Relaxed structures from a DFT study of these cases:
- an O vacancy with added H near the interface of orthorhombic Hf0.5Zr0.5O2(100) on amorphous Al2O3
- an O vacancy near the interface of orthorhombic Hf0.5Zr0.5O2(100) on amorphous Al2O3

They can include metastable forms and reference structures, such as a clean host or a free molecule. Learned potentials proposed many of the starting structures, and made any amorphous part.

A periodic cell (Al54HHf25O180Zr25, charge -1), relaxed in r2SCAN:
285
Lattice="11.3069 0 0 0.0483 11.343 0 0 0 24.4208" pbc="T T T"
O 6.192 1.593 0.084
O 7.104 3.966 0.056
O 3.613 8.178 0.11
O 7.524 8.684 0.106
O 4.479 10.768 0.089
O 1.381 3.405 0.155
O 4.684 4.48 0.212
O 8.62 6.117 0.155
O 10.076 10.074 0.375
O 8.949 2.172 0.471
O 11.125 6.446 0.506
O 1.809 10.986 0.506
Zr 6.413 11.103 0.947
Zr 1.905 1.648 1.136
Zr 4.138 6.388 1.053
Zr 8.86 4.258 1.152
Zr 11.095 8.314 1.229
Hf 1.073 5.066 1.416
Hf 9.863 0.617 1.541
Hf 5.536 3.045 1.454
Hf 7.545 7.216 1.504
Hf 3.248 9.732 1.46
O 3.783 1.825 1.782
O 8.162 10.945 1.949
O 10.651 4.028 2.05
O 1.543 8.599 2.058
O 5.924 6.167 2.22
O 9.438 7.922 2.414
O 0.405 1.139 2.484
O 2.792 5.642 2.524
O 5.087 10.213 2.459
O 7.305 3.414 2.558
O 6.059 1.219 2.688
O 3.86 8.002 2.725
O 1.627 3.4 2.774
O 8.365 5.675 2.79
O 10.564 10.279 2.848
O 0.367 6.406 3.087
O 7.09 8.541 3.097
O 2.636 10.951 3.099
O 9.383 1.767 3.197
O 4.868 3.94 3.207
Zr 4.343 0.651 3.72
Zr 8.8 9.664 3.713
Zr 11.14 2.899 3.781
Zr 2.109 7.436 3.792
Zr 6.583 5.138 3.869
Hf 7.55 1.854 4.071
Hf 3.066 4.094 4.115
Hf 9.877 6.377 4.079
Hf 5.324 8.662 4.087
Hf 0.796 10.906 4.09
O 3.159 2.03 4.601
O 9.987 4.344 4.64
O 0.933 8.866 4.633
O 7.708 11.126 4.601
O 5.43 6.621 4.688
O 0.132 1.286 5.113
O 2.4 5.833 5.13
O 9.207 8.105 5.09
O 4.678 10.399 5.097
O 6.927 3.542 5.183
O 5.793 1.317 5.351
O 1.301 3.561 5.399
O 8.085 5.846 5.381
O 3.548 8.135 5.37
O 10.357 10.379 5.419
O 8.829 2.032 5.813
O 4.341 4.303 5.829
O 11.118 6.57 5.805
O 6.619 8.855 5.795
O 2.079 11.092 5.805
Zr 1.94 1.797 6.409
Zr 8.73 4.096 6.422
Zr 4.223 6.377 6.416
Zr 10.995 8.644 6.41
Zr 6.501 10.92 6.388
Hf 9.963 0.624 6.719
Hf 5.493 2.886 6.747
Hf 0.957 5.152 6.733
Hf 7.761 7.436 6.728
Hf 3.248 9.713 6.733
O 3.782 1.729 7.255
O 10.568 3.988 7.277
O 6.077 6.271 7.253
O 1.528 8.58 7.281
O 8.315 10.816 7.28
O 0.435 1.127 7.713
O 2.729 5.668 7.721
O 5.04 10.216 7.745
O 7.255 3.427 7.769
O 9.527 7.954 7.768
O 6.152 1.164 8.011
O 1.591 3.408 8.045
O 8.444 5.688 7.997
O 3.895 7.967 7.99
O 10.647 10.219 8.025
O 9.371 1.755 8.477
O 4.886 3.987 8.478
O 0.362 6.296 8.453
O 7.172 8.528 8.465
O 2.655 10.832 8.452
Zr 4.39 0.603 9.036
Zr 6.626 5.146 9.03
Zr 2.115 7.401 9.016
Zr 11.081 2.878 9.052
Zr 8.839 9.754 9.103
Hf 0.817 10.85 9.294
Hf 3.085 4.029 9.368
Hf 9.874 6.415 9.366
Hf 5.386 8.595 9.387
Hf 7.59 1.804 9.47
O 5.378 6.54 9.823
O 3.149 1.989 9.88
O 0.93 8.829 9.924
O 10.03 4.378 9.964
O 7.655 11.134 9.952
O 0.181 1.224 10.272
O 2.399 5.752 10.259
O 6.984 3.572 10.387
O 9.272 8.137 10.438
O 4.654 10.323 10.361
O 8.057 5.887 10.562
O 3.53 8.055 10.636
O 10.305 10.458 10.646
O 5.672 1.365 10.69
O 1.282 3.521 10.721
O 6.666 8.836 11.088
O 8.895 2.022 11.167
O 4.314 4.256 11.192
O 11.113 6.623 11.198
O 2.083 10.972 11.15
Zr 1.848 1.612 11.515
Zr 4.14 6.295 11.62
Zr 8.643 4.167 11.672
Zr 11.069 8.779 11.677
Zr 6.328 10.819 11.837
Hf 0.85 5.105 11.912
Hf 7.868 7.419 11.971
Hf 3.397 9.627 11.966
Hf 9.966 0.594 12.227
Hf 5.365 2.759 12.177
O 5.955 6.661 12.402
O 10.49 4.137 12.634
O 3.408 2.009 12.711
O 2.421 5.965 12.765
O 1.506 8.521 12.831
O 8.471 10.691 12.785
O 0.383 1.645 12.948
O 7.109 3.47 12.982
O 8.403 5.733 13.131
O 9.652 8.11 13.149
O 11.186 10.376 13.116
O 6.068 1.096 13.229
O 3.934 7.808 13.396
O 7.328 8.255 13.831
H 5.792 10.204 13.786
O 9.416 1.998 13.893
Al 10.968 2.994 13.933
O 1.388 3.895 13.906
O 3.005 10.402 13.892
Al 5.659 7.595 13.982
O 4.421 3.79 14.128
Al 2.179 7.21 14.05
Al 8.643 9.495 14.116
Al 2.902 2.894 14.157
Al 1.291 9.912 14.178
Al 7.864 2.672 14.344
O 0.338 6.385 14.474
Al 10.185 7.342 14.731
Al 6.382 0.221 14.764
Al 7.733 5.665 14.753
O 5.971 5.997 14.867
Al 4.251 9.944 15.103
Al 4.486 5.107 15.235
O 1.669 8.431 15.312
O 7.824 10.52 15.336
O 8.097 4.076 15.43
Al 0.988 4.973 15.397
O 2.807 5.834 15.372
O 10.07 9.023 15.421
O 7.022 1.707 15.486
O 2.364 2.104 15.535
O 5.274 8.469 15.513
O 10.821 3.875 15.585
O 0.834 10.962 15.635
O 8.928 6.579 15.741
O 5.091 11.336 15.883
Al 1.693 0.907 16.505
O 3.263 9.941 16.598
Al 11.055 9.95 16.576
Al 9.384 3.951 16.658
O 4.453 4.838 16.985
Al 6.144 8.133 17.033
Al 2.244 8.629 16.982
Al 8.247 10.28 17.008
Al 7.34 1.934 17.165
O 1.191 5.223 17.224
O 9.097 2.293 17.267
O 7.884 8.6 17.365
Al 2.945 5.651 17.485
O 6.655 6.437 17.452
O 9.864 10.878 17.471
Al 4.371 11.028 17.529
O 0.498 1.395 17.741
Al 8.575 6.857 17.671
O 7.342 0.27 17.803
O 3.125 7.368 17.796
O 0.741 9.154 17.821
O 2.82 0.673 17.866
O 6.477 3.185 17.887
Al 5.967 4.82 17.913
O 5.378 9.414 17.947
O 8.996 5.051 17.989
Al 10.143 1.191 18.184
O 10.344 7.13 18.262
Al 0.233 5.836 18.597
O 5.078 0.294 19.038
Al 1.659 1.088 19.173
O 3.118 5.338 19.314
Al 0.051 8.323 19.305
Al 6.907 0.093 19.5
O 1.226 6.986 19.495
Al 5.009 9.21 19.625
O 5.873 4.919 19.677
O 7.994 6.792 19.723
O 10.191 2.08 19.761
O 1.675 2.839 19.753
O 10.858 4.717 19.775
Al 3.069 7.23 19.772
O 3.229 9.197 19.845
O 5.001 7.469 19.881
Al 9.047 5.122 19.958
O 0.537 11.183 19.973
O 8.753 0.142 20.088
O 9.838 8.892 20.137
O 4.449 2.832 20.343
O 8.131 3.683 20.32
Al 3.053 3.875 20.252
Al 6.317 6.444 20.338
O 6.803 1.621 20.389
Al 0.073 3.178 20.405
O 6.417 10.002 20.378
O 2.765 0.543 20.517
Al 4.446 1.079 20.465
Al 6.282 3.366 20.489
Al 8.597 1.95 20.642
Al 2.058 10.238 20.745
Al 10.254 10.584 20.663
O 0.832 8.933 20.971
Al 8.913 7.688 21.144
O 9.326 5.981 21.569
O 3.045 7.166 21.807
O 2.513 4.293 21.941
O 4.998 0.296 21.982
O 7.75 8.696 22.042
O 0.206 2.749 22.116
O 6.422 6.247 22.077
Al 6.318 10.301 22.122
O 6.237 3.514 22.294
O 8.742 2.056 22.404
O 0.47 6.349 22.437
Al 0.277 8.109 22.411
O 2.782 10.092 22.417
O 10.312 10.561 22.413
Al 2.128 5.899 22.646
O 5.298 8.89 22.563
Al 3.595 8.551 22.805
Al 1.782 2.978 22.912
O 9.873 7.982 22.9
Al 3.63 0.137 23.113
Al 6.594 7.774 23.11
Al 10.06 5.996 23.294
O 2.723 1.6 23.38
Al 7.306 2.488 23.412
Al 10.18 2.466 23.42
Al 6.046 4.976 23.405
Al 8.848 9.578 23.408
O 7.44 10.873 23.386
O 10.03 4.22 23.771
O 0.819 8.931 23.833
Al 0.25 10.675 23.823
O 11.135 1.098 24.234
O 5.914 6.683 24.329
O 2.412 5.835 24.375

A periodic cell (Al54HHf25O180Zr25, net moment 1 μB), relaxed in r2SCAN:
285
Lattice="11.3069 0 0 0.0483 11.343 0 0 0 24.4208" pbc="T T T"
O 6.2 1.59 0.093
O 7.104 3.967 0.066
O 3.615 8.182 0.107
O 7.509 8.702 0.113
O 4.483 10.768 0.091
O 1.389 3.41 0.165
O 4.686 4.48 0.217
O 8.618 6.126 0.156
O 10.073 10.086 0.371
O 8.945 2.174 0.462
O 11.125 6.452 0.512
O 1.809 10.989 0.512
Zr 6.417 11.094 0.943
Zr 4.138 6.388 1.049
Zr 1.907 1.65 1.139
Zr 8.862 4.264 1.148
Zr 11.092 8.326 1.221
Hf 1.073 5.07 1.416
Hf 9.863 0.622 1.538
Hf 5.538 3.042 1.455
Hf 7.541 7.221 1.5
Hf 3.246 9.732 1.458
O 3.784 1.821 1.794
O 8.165 10.947 1.957
O 10.65 4.026 2.054
O 1.541 8.595 2.057
O 5.923 6.171 2.225
O 9.439 7.925 2.414
O 0.405 1.14 2.488
O 2.793 5.641 2.525
O 5.085 10.212 2.465
O 7.306 3.413 2.565
O 6.061 1.215 2.695
O 3.86 8.001 2.727
O 1.627 3.399 2.779
O 8.365 5.677 2.79
O 10.57 10.277 2.843
O 0.368 6.397 3.098
O 7.091 8.541 3.106
O 2.636 10.945 3.108
O 9.382 1.765 3.201
O 4.87 3.938 3.213
Zr 4.344 0.648 3.718
Zr 8.803 9.665 3.706
Zr 11.139 2.898 3.778
Zr 2.108 7.432 3.787
Zr 6.584 5.136 3.864
Hf 7.549 1.852 4.069
Hf 3.066 4.091 4.111
Hf 9.875 6.378 4.074
Hf 5.322 8.659 4.085
Hf 0.797 10.904 4.087
O 3.159 2.026 4.611
O 9.986 4.343 4.647
O 0.932 8.864 4.635
O 7.707 11.121 4.613
O 5.43 6.618 4.694
O 0.135 1.283 5.121
O 2.402 5.829 5.132
O 9.207 8.104 5.093
O 4.679 10.396 5.11
O 6.928 3.541 5.191
O 5.792 1.314 5.357
O 1.299 3.558 5.402
O 8.084 5.846 5.384
O 3.545 8.132 5.374
O 10.353 10.378 5.416
O 8.83 2.029 5.82
O 4.338 4.297 5.838
O 11.115 6.567 5.812
O 6.613 8.851 5.811
O 2.076 11.086 5.821
Zr 1.941 1.794 6.403
Zr 8.735 4.095 6.415
Zr 4.222 6.372 6.41
Zr 10.997 8.638 6.397
Zr 6.501 10.914 6.383
Hf 9.969 0.623 6.712
Hf 5.495 2.884 6.743
Hf 0.955 5.147 6.726
Hf 7.758 7.431 6.724
Hf 3.248 9.705 6.731
O 3.784 1.721 7.27
O 10.571 3.979 7.285
O 6.078 6.266 7.259
O 1.529 8.574 7.284
O 8.316 10.815 7.293
O 0.441 1.118 7.727
O 2.726 5.661 7.722
O 7.261 3.416 7.778
O 9.522 7.958 7.774
O 5.04 10.207 7.771
O 6.153 1.156 8.016
O 1.597 3.397 8.049
O 8.448 5.683 7.998
O 3.895 7.958 7.994
O 10.654 10.209 8.016
O 9.382 1.748 8.484
O 4.892 3.984 8.486
O 0.36 6.287 8.457
O 7.17 8.52 8.489
O 2.665 10.816 8.478
Zr 4.387 0.601 9.028
Zr 11.086 2.873 9.05
Zr 6.629 5.149 9.026
Zr 2.107 7.391 9.007
Zr 8.857 9.737 9.077
Hf 0.812 10.843 9.287
Hf 7.592 1.831 9.443
Hf 3.086 4.026 9.36
Hf 9.871 6.406 9.367
Hf 5.373 8.596 9.382
O 5.38 6.546 9.83
O 3.163 1.981 9.897
O 0.925 8.822 9.921
O 10.032 4.368 9.973
O 7.662 11.133 9.965
O 0.177 1.212 10.296
O 2.412 5.742 10.257
O 6.994 3.575 10.384
O 9.26 8.132 10.441
O 4.683 10.337 10.423
O 8.058 5.881 10.564
O 3.52 8.06 10.633
O 10.302 10.447 10.631
O 5.702 1.363 10.689
O 1.29 3.512 10.727
O 6.626 8.844 11.129
O 8.884 2.006 11.17
O 4.327 4.242 11.205
O 11.116 6.619 11.2
O 2.07 10.947 11.172
Zr 1.861 1.609 11.513
Zr 4.15 6.288 11.612
Zr 8.646 4.159 11.673
Zr 11.055 8.773 11.664
Zr 6.45 10.859 11.746
Hf 0.854 5.1 11.917
Hf 7.861 7.404 11.977
Hf 3.351 9.6 11.977
Hf 10.001 0.607 12.206
Hf 5.36 2.756 12.195
O 5.955 6.641 12.412
O 10.492 4.125 12.639
O 3.417 1.983 12.727
O 8.46 10.681 12.74
O 2.428 5.985 12.751
O 1.539 8.548 12.793
O 0.406 1.642 12.949
O 7.115 3.424 12.99
O 8.391 5.718 13.133
O 9.647 8.099 13.138
O 11.178 10.366 13.109
O 6.074 1.01 13.196
O 3.957 7.843 13.371
H 5.623 10.144 13.735
O 7.325 8.254 13.827
O 9.443 1.972 13.892
Al 10.986 2.988 13.943
O 1.398 3.905 13.889
O 3.021 10.403 13.881
Al 2.188 7.21 14.047
Al 5.669 7.578 13.999
O 4.426 3.765 14.137
Al 8.646 9.489 14.098
Al 2.897 2.883 14.166
Al 1.292 9.93 14.179
Al 7.905 2.664 14.355
O 0.344 6.391 14.461
Al 10.183 7.341 14.729
Al 6.352 0.226 14.778
Al 7.743 5.646 14.768
O 5.977 5.974 14.869
Al 4.248 9.923 15.123
Al 4.486 5.093 15.241
O 2.815 5.842 15.346
O 1.677 8.441 15.288
O 7.787 10.509 15.295
O 8.135 4.06 15.436
Al 0.996 4.978 15.394
O 10.062 9.029 15.397
O 7.011 1.711 15.465
O 2.314 2.116 15.538
O 5.259 8.439 15.53
O 10.841 3.864 15.59
O 0.825 10.967 15.624
O 8.929 6.581 15.736
O 5.07 11.337 15.884
Al 1.651 0.921 16.521
O 3.25 9.942 16.602
Al 11.037 9.96 16.565
Al 9.409 3.92 16.685
O 4.439 4.835 16.989
Al 2.232 8.629 16.978
Al 8.219 10.272 16.979
Al 6.126 8.12 17.055
Al 7.334 1.935 17.152
O 1.196 5.243 17.216
O 9.089 2.27 17.297
O 7.867 8.593 17.348
O 9.83 10.863 17.44
Al 2.946 5.659 17.506
O 6.653 6.424 17.456
Al 4.348 11.036 17.538
Al 8.573 6.855 17.669
O 7.302 0.262 17.764
O 0.451 1.366 17.763
O 3.13 7.378 17.788
O 0.729 9.162 17.803
O 2.8 0.685 17.864
O 6.468 3.186 17.863
Al 5.955 4.815 17.919
O 5.371 9.424 17.948
O 9.021 5.051 17.988
Al 10.094 1.141 18.267
O 10.339 7.148 18.253
Al 0.23 5.857 18.589
O 5.065 0.303 19.043
Al 1.638 1.102 19.177
O 3.12 5.354 19.324
Al 0.043 8.339 19.297
Al 6.9 0.114 19.47
O 1.228 7.011 19.478
Al 5.021 9.225 19.633
O 1.685 2.859 19.744
O 5.863 4.915 19.681
O 7.995 6.793 19.721
O 10.213 2.139 19.785
O 10.872 4.756 19.79
Al 3.071 7.249 19.776
O 5.011 7.481 19.875
O 3.237 9.21 19.852
O 8.821 0.195 19.961
Al 9.056 5.137 19.962
O 0.528 11.188 19.971
O 9.828 8.902 20.136
O 8.124 3.708 20.321
Al 3.065 3.886 20.256
Al 6.317 6.441 20.337
O 6.832 1.625 20.381
O 4.457 2.833 20.352
Al 0.097 3.22 20.42
O 6.444 10.024 20.369
O 2.748 0.555 20.52
Al 4.427 1.083 20.469
Al 6.285 3.367 20.504
Al 8.617 1.99 20.632
Al 2.056 10.246 20.747
Al 10.258 10.589 20.658
O 0.824 8.945 20.968
Al 8.909 7.695 21.145
O 9.322 5.992 21.576
O 3.041 7.179 21.803
O 2.526 4.303 21.945
O 4.994 0.3 21.977
O 7.746 8.699 22.045
O 0.227 2.772 22.127
O 6.414 6.247 22.078
Al 6.317 10.312 22.115
O 6.249 3.506 22.305
O 8.755 2.059 22.396
O 0.47 6.356 22.439
Al 0.276 8.115 22.408
O 2.777 10.103 22.42
O 10.292 10.578 22.407
O 5.295 8.899 22.549
Al 2.13 5.909 22.645
Al 3.592 8.562 22.802
Al 1.801 2.991 22.922
O 9.873 7.993 22.905
Al 3.633 0.142 23.118
Al 6.585 7.779 23.107
Al 10.06 6.005 23.296
O 2.734 1.608 23.392
Al 7.327 2.481 23.426
Al 10.192 2.475 23.413
Al 6.05 4.973 23.407
Al 8.844 9.586 23.405
O 7.441 10.883 23.378
O 10.031 4.227 23.775
O 0.816 8.943 23.828
Al 0.246 10.685 23.817
O 11.139 1.106 24.234
O 5.917 6.686 24.332
O 2.412 5.841 24.375

A periodic cell (Al54HHf25O180Zr25, charge +2, net moment 1 μB), relaxed in r2SCAN:
285
Lattice="11.3069 0 0 0.0483 11.343 0 0 0 24.4208" pbc="T T T"
O 7.138 4.022 0.017
O 6.214 1.628 0.079
O 3.636 8.174 0.105
O 7.556 8.683 0.107
O 4.49 10.786 0.1
O 1.403 3.406 0.176
O 4.68 4.513 0.201
O 8.771 6.154 0.211
O 10.074 10.115 0.356
O 8.986 2.173 0.49
O 11.045 6.461 0.459
O 1.806 10.972 0.514
Zr 6.433 11.122 0.935
Zr 1.92 1.633 1.132
Zr 4.155 6.397 1.064
Zr 8.878 4.209 1.169
Zr 11.082 8.467 1.281
Hf 5.531 3.051 1.449
Hf 9.879 0.631 1.533
Hf 1.097 5.033 1.463
Hf 7.538 7.237 1.531
Hf 3.271 9.731 1.46
O 3.796 1.837 1.79
O 8.185 10.945 1.961
O 10.664 4.035 2.068
O 1.56 8.589 2.053
O 5.918 6.184 2.24
O 9.457 7.908 2.415
O 0.415 1.128 2.493
O 7.312 3.404 2.54
O 2.824 5.624 2.53
O 5.109 10.206 2.465
O 6.071 1.22 2.681
O 3.869 7.998 2.725
O 1.637 3.397 2.784
O 8.366 5.669 2.781
O 10.622 10.213 2.805
O 0.383 6.383 3.072
O 7.114 8.536 3.103
O 2.657 10.945 3.101
O 9.4 1.758 3.206
O 4.889 3.934 3.213
Zr 4.366 0.638 3.719
Zr 8.824 9.664 3.714
Zr 11.156 2.879 3.797
Zr 2.124 7.417 3.79
Zr 6.594 5.126 3.871
Hf 7.562 1.838 4.066
Hf 3.09 4.074 4.124
Hf 9.889 6.358 4.07
Hf 5.332 8.654 4.091
Hf 0.826 10.895 4.091
O 3.179 2.012 4.616
O 10.008 4.33 4.647
O 0.953 8.853 4.628
O 7.718 11.112 4.607
O 5.453 6.615 4.698
O 0.157 1.268 5.127
O 2.419 5.815 5.127
O 9.223 8.089 5.08
O 4.691 10.387 5.115
O 6.947 3.525 5.179
O 5.81 1.299 5.357
O 1.318 3.541 5.407
O 8.106 5.826 5.374
O 3.562 8.122 5.369
O 10.361 10.369 5.387
O 8.852 2.015 5.813
O 4.36 4.285 5.835
O 11.14 6.558 5.795
O 6.635 8.847 5.793
O 2.089 11.067 5.821
Zr 1.959 1.778 6.412
Zr 8.757 4.079 6.413
Zr 4.237 6.361 6.411
Zr 11.015 8.626 6.385
Zr 6.518 10.898 6.386
Hf 9.988 0.61 6.711
Hf 5.509 2.868 6.741
Hf 0.972 5.136 6.723
Hf 7.774 7.415 6.707
Hf 3.264 9.688 6.736
O 6.094 6.252 7.247
O 3.799 1.705 7.285
O 10.594 3.973 7.292
O 1.544 8.563 7.282
O 8.337 10.804 7.285
O 0.462 1.098 7.735
O 2.743 5.643 7.712
O 7.276 3.4 7.762
O 9.539 7.941 7.757
O 5.058 10.189 7.785
O 6.164 1.142 8.025
O 8.466 5.665 7.988
O 3.907 7.943 7.99
O 10.673 10.189 8.002
O 1.623 3.374 8.051
O 7.179 8.505 8.447
O 9.411 1.754 8.47
O 4.912 3.969 8.486
O 0.382 6.272 8.453
O 2.691 10.8 8.491
Zr 4.402 0.579 9.034
Zr 6.641 5.152 9.016
Zr 2.123 7.371 9.004
Zr 11.112 2.86 9.051
Zr 8.879 9.695 9.055
Hf 0.828 10.814 9.288
Hf 7.62 1.858 9.407
Hf 3.108 3.999 9.353
Hf 9.891 6.38 9.359
Hf 5.393 8.575 9.377
O 5.382 6.534 9.823
O 3.209 1.962 9.932
O 0.94 8.803 9.919
O 7.727 11.159 9.935
O 10.063 4.356 9.994
O 2.454 5.717 10.243
O 0.191 1.181 10.31
O 7.034 3.583 10.351
O 9.299 8.106 10.419
O 4.743 10.334 10.479
O 8.072 5.879 10.554
O 3.532 8.055 10.644
O 10.314 10.425 10.617
O 5.765 1.347 10.714
O 1.31 3.48 10.721
O 6.755 8.87 11.012
O 8.899 2.003 11.161
O 4.369 4.202 11.232
O 11.13 6.605 11.199
O 2.108 10.915 11.19
Zr 1.879 1.57 11.519
Zr 4.127 6.26 11.618
Zr 6.571 10.86 11.642
Zr 8.63 4.147 11.665
Zr 11.061 8.751 11.653
Hf 0.824 5.055 11.906
Hf 7.872 7.406 11.959
Hf 3.374 9.545 12.036
Hf 10.038 0.616 12.171
Hf 5.315 2.707 12.231
O 5.935 6.728 12.365
O 10.461 4.117 12.661
O 2.385 5.96 12.732
O 8.466 10.693 12.693
O 3.411 1.951 12.774
O 1.537 8.546 12.793
O 0.413 1.646 12.942
H 5.163 9.823 12.851
O 7.099 3.312 12.981
O 8.314 5.701 13.126
O 9.625 8.093 13.134
O 11.163 10.358 13.1
O 6.013 0.766 13.227
O 3.895 7.766 13.389
O 7.275 8.356 13.763
O 9.451 1.949 13.92
O 1.372 3.91 13.887
O 2.996 10.394 13.909
Al 10.982 2.979 13.959
Al 2.154 7.18 14.05
Al 5.638 7.623 13.951
O 4.416 3.764 14.145
Al 8.64 9.521 14.072
Al 2.871 2.899 14.18
Al 1.256 9.928 14.18
Al 7.94 2.689 14.38
O 0.326 6.414 14.49
Al 10.165 7.366 14.738
Al 7.71 5.673 14.778
O 5.944 6.025 14.842
Al 6.347 0.322 14.888
Al 4.466 5.114 15.231
Al 4.079 9.891 15.226
O 2.785 5.828 15.339
O 1.7 8.452 15.291
O 7.741 10.548 15.265
O 8.126 4.093 15.443
Al 0.976 4.983 15.405
O 10.037 9.069 15.378
O 6.956 1.813 15.496
O 2.27 2.147 15.549
O 5.24 8.529 15.468
O 10.825 3.871 15.6
O 0.811 10.984 15.622
O 8.893 6.623 15.725
O 5.003 11.293 15.84
Al 1.615 0.951 16.535
Al 11.003 9.999 16.561
Al 9.402 3.946 16.695
O 3.168 9.959 16.709
O 4.427 4.852 16.979
Al 6.102 8.156 17.018
Al 2.166 8.612 17.012
Al 8.189 10.304 16.961
Al 7.315 1.993 17.195
O 1.177 5.251 17.224
O 9.064 2.301 17.316
O 7.84 8.626 17.317
O 6.621 6.461 17.43
O 9.789 10.902 17.416
Al 2.928 5.654 17.513
Al 4.309 11.066 17.563
O 7.254 0.293 17.736
Al 8.542 6.886 17.671
O 0.419 1.371 17.779
O 3.112 7.377 17.783
O 0.666 9.172 17.798
O 2.791 0.754 17.863
O 6.431 3.213 17.936
Al 5.93 4.856 17.925
O 5.344 9.444 17.928
O 8.973 5.076 17.982
Al 10.062 1.155 18.29
O 10.312 7.152 18.257
Al 0.216 5.872 18.594
O 5.045 0.314 19.048
Al 1.622 1.127 19.187
O 3.099 5.367 19.331
Al 11.316 8.351 19.297
Al 6.883 0.126 19.458
O 1.209 7.034 19.476
Al 4.999 9.243 19.617
O 5.835 4.958 19.683
O 7.968 6.824 19.708
O 10.197 2.159 19.802
O 1.668 2.88 19.754
O 10.845 4.77 19.782
Al 3.055 7.26 19.776
O 3.215 9.224 19.848
O 8.815 0.219 19.919
Al 9.027 5.149 19.934
O 4.983 7.505 19.878
O 0.517 11.201 19.972
O 9.801 8.931 20.117
O 4.44 2.844 20.334
O 8.099 3.722 20.309
Al 3.052 3.899 20.263
Al 6.296 6.477 20.34
O 6.818 1.631 20.381
Al 0.082 3.242 20.424
Al 6.261 3.383 20.449
O 6.43 10.034 20.353
O 2.734 0.568 20.527
Al 4.412 1.098 20.476
Al 8.598 2.011 20.631
Al 10.246 10.608 20.646
Al 2.038 10.258 20.747
O 0.802 8.958 20.971
Al 8.891 7.72 21.131
O 9.29 5.996 21.552
O 3.021 7.183 21.817
O 4.99 0.305 21.976
O 2.525 4.309 21.965
O 7.724 8.73 22.032
O 0.22 2.78 22.128
O 6.395 6.282 22.081
Al 6.316 10.315 22.103
O 6.205 3.538 22.267
O 8.727 2.07 22.401
O 0.457 6.353 22.442
Al 0.261 8.122 22.402
O 2.757 10.106 22.43
O 10.28 10.599 22.398
O 5.286 8.914 22.562
Al 2.121 5.91 22.66
O 9.853 8.006 22.843
Al 3.584 8.567 22.799
Al 1.794 2.985 22.925
Al 3.633 0.141 23.116
Al 6.584 7.805 23.113
Al 10.067 5.972 23.218
O 2.729 1.602 23.398
Al 7.271 2.529 23.359
Al 10.185 2.467 23.402
Al 6.035 4.996 23.379
Al 8.841 9.592 23.385
O 7.427 10.881 23.389
O 10.021 4.217 23.76
O 0.784 8.929 23.843
Al 0.255 10.7 23.787
O 11.156 1.111 24.222
O 2.338 5.883 24.412
O 5.99 6.687 24.359
